ordered ZnSe0.25S0.25Te0.5 [I-4, No. 82]; WC (remark: doubtful: it includes the strain energy of another functional's geometry); energy relative to the composition-weighted average of Zn$_2$SeTe and Zn$_2$STe in their I-42d forms: 1.118 meV per atom